Calculated properties

HISS gives a monoclinic intermetallic Y₃RhNi(010) slab (P2₁/m) (5.9 Å slab) (remark: doubtful: it includes the strain energy of another functional's geometry) a specific surface energy of 1.10 J/m². PBEsol gives Cd substituting for Cu (site 2 of 4) in Ni2Cu4Al (R3m) (6.25% Cd) a lattice parameter a of 2.581 Å, a cell parameter along the c axis of 42.70 Å, an average distance from the dopant site to its 12 nearest neighbors of 2.607 Å and a change in average atomic volume of 2.470 %. r²SCAN-L predicts that a neutral V_{Ag} center in tetragonal scandium silver telluride ScAgTe₂ (P4̄2₁m) (relative to the pure elements, supercell of 32 atoms) (remark: doubtful: it includes the strain energy of another functional's geometry) has a formation energy E_f of 0.42 eV. r²SCAN+rVV10 predicts that a Fe_{Mn} center in cubic intermetallic MnGa₁₂ (Im3̄) (1 of 4 replaced) (remark: doubtful: it includes the strain energy of another functional's geometry) has a substitution energy of 0.51 eV. r²SCAN+D3(BJ) gives Na3VF6 (P21/c) a largest single-site spin moment (m_max) of 1.639 μB. HSE06 predicts that a neutral Rh-on-Zr antisite in Zr2TaRh (P4/mmm) (32-atom cell, from the pure elements) (remark: doubtful: it includes the strain energy of another functional's geometry) has a formation energy E_f of -0.15 eV. r2SCAN predicts that rhombohedral In1 O2 Sb1 (R3̄m) (remark: doubtful) has a density of electronic states g(E) within roughly 0.4 eV on either side of the Fermi level of 0.152 states/eV per atom. SOGGA predicts that a hexagonal intermetallic La₆RhSn₂(101̄0) slab (P6̄2m) (14.7 Å slab) has a calculated band gap Eg of 0.00 eV. HSE06 predicts that a neutral Ti vacancy (site 1 of 2) in Ti3InS6 (R-3) (40-atom cell, from the pure elements) (remark: doubtful: it includes the strain energy of another functional's geometry) has a formation energy E_f of 4.51 eV. optPBE-vdW predicts that Sn substituting for Sb (6-fold site) in CaV3Sb4 (Fmmm) (1 in 16) (remark: doubtful: it includes the strain energy of another functional's geometry) has a substitution energy of -0.18 eV. r2SCAN predicts that a trigonal strontium lanthanum copper antimonide SrLaCu₂Sb₂(112̄0) slab (P3̄m1) (4.4 Å slab) has a specific surface energy of 0.96 J/m². BEEF-vdW predicts that a tetragonal intermetallic TaRh₂Al(110) slab (P4/mmm) (10.2 Å slab) has a density of electronic states g(E) within roughly 0.2 eV on either side of the Fermi level of 0.670 states/eV per atom. HSE06 gives a neutral P vacancy in Zr4PN2 (Cmcm) (28-atom cell, from the pure elements) (remark: doubtful: it includes the strain energy of another functional's geometry) a formation energy E_f of 3.41 eV. vdW-DF3-opt2 predicts that an ultrathin sheet of rhombohedral tin platinum selenide Sn₂PtSe₆ (R3̄) (2 monolayers) has an electron band mass of 1.21 m_e. HSE06 gives a tetragonal barium nickel nitride Ba₂NiN₂(001) slab (I4/mmm) (12.6 Å slab) a calculated band gap Eg of 1.25 eV. r2SCAN gives a neutral V_{Si} center (6-fold site) in triclinic nickel silicide Ni₃Si₄ (P1̄) (35 atoms per supercell) a density of electronic states g(E) within roughly 0.4 eV on either side of the Fermi level of 0.352 states/eV per atom. HSE06 gives a monoclinic Sb1 Sc3 Se2(010) slab (C2/c) (17.6 Å slab) a density of electronic states g(E) within roughly 0.2 eV on either side of the Fermi level of 0.465 states/eV per atom. r2SCAN predicts that tetragonal intermetallic Co₅Ga₄Al (P4/mmm) has a density of electronic states g(E) within roughly 0.2 eV on either side of the Fermi level of 0.544 states/eV per atom. PBEsol gives tetragonal intermetallic MoCo₂Ni (I4̄m2) a lattice parameter a of 3.529 Å and a cell parameter along the c axis of 7.259 Å. MACE-MPA-0 (machine-learned potential) predicts that the (100) surface of SrMnIrP2 (I-4m2) (7.9 Å film) has a specific surface energy of 1.13 J/m². LDA predicts that the (11-20) surface of YScAu2Ga2 (P-3m1) (8.8 Å film) (remark: doubtful: it includes the strain energy of another functional's geometry) has a specific surface energy of 1.71 J/m². PBEsol gives a neutral V_{F} center in monoclinic Cs1 F1 H1 (C2/m) (24 atoms per supercell) a calculated maximum bandgap in the neighbourhood of the Fermi energy of 4.517 eV and a calculated HOMO-LUMO energy gap ΔEHL of 0.236 eV. MEAM (force field) predicts that FeCoNi3 (I4mm) has a GH of 77.70 GPa, a VRH-averaged elastic modulus E of 205.3 GPa, an elastic modulus C11 of 347.5 GPa, an elastic modulus C12 of 80.56 GPa, an elastic modulus C13 of 148.1 GPa and an elastic modulus C33 of 272.0 GPa. PBEsol gives a Cd_{Zn} center in orthorhombic intermetallic Pt₅PdZn₂ (Pbam) (1 of 8 replaced) a density of electronic states g(E) within roughly 0.4 eV on either side of the Fermi level of 0.792 states/eV per atom. PBEsol predicts that rhombohedral Ca4 Cl1 I1 N2 (R3̄m) has a calculated maximum bandgap in the neighbourhood of the Fermi energy of 2.125 eV and a calculated HOMO-LUMO energy gap ΔEHL of 2.125 eV. SCAN+rVV10 gives a neutral As vacancy (site 2 of 2) in La8As4PSe3 (R-3m) (32-atom cell) a density of electronic states g(E) within roughly 0.4 eV on either side of the Fermi level of 0.416 states/eV per atom. SCAN+rVV10 gives an orthorhombic intermetallic CrIr₂(001) slab (Cmcm) (10.6 Å slab) a calculated band gap Eg of 0.00 eV. MS1 predicts that a hexagonal intermetallic HfAuAl(112̄0) slab (P6̄m2) (8.8 Å slab) has a workfunction of 4.55 eV. LDA predicts that a Sb_{Cd} center (site 1 of 3) in triclinic Cd3 Ge1 In2 O8 (P1) (1 of 6 replaced) (remark: doubtful: it includes the strain energy of another functional's geometry) has a substitution energy of 0.59 eV. PBEsol predicts that a film with its surfaces parallel to the (001) planes of intermetallic Fe₂Pd₆Ag (≈8-Å-thick layer with the outermost Fe substituted by Mn, indices in the ordered crystal's lattice basis) has a calculated band gap Eg of 0.00 eV. LDA gives a neutral Ag_{Pd} center in hexagonal intermetallic PdAg₃ (P6₃/mmc) (Pd-rich limit, 24-atom supercell) (remark: doubtful: it includes the strain energy of another functional's geometry) a formation energy E_f of -0.03 eV. HSE06 gives a neutral Hᵢ center in tetragonal C4 Fe1 Hg1 N4 S4 (I4̄) (relative to the pure elements, supercell of 28 atoms) (remark: doubtful: it includes the strain energy of another functional's geometry) a formation energy E_f of 0.78 eV.